First-principles data

DFT-PBE predicts that ordered Sn0.5Ge0.5 (C2/m) (+1.5% biaxial strain parallel to (010)) (remark: doubtful) has a Fermi velocity averaged over the Fermi surface of 8.352 10⁵ m/s.
WC predicts that L12 AgAu3 (Pm-3m) has a Fermi velocity averaged over the Fermi surface of 10.52 10⁵ m/s.